Calculated properties

- GaScY2O6 in R-3: SevenNet-l3i5+D3(BJ) (machine-learned potential) lowest q = 0 optical phonon frequency ν_opt (minus sign if imaginary) 111.6 cm⁻¹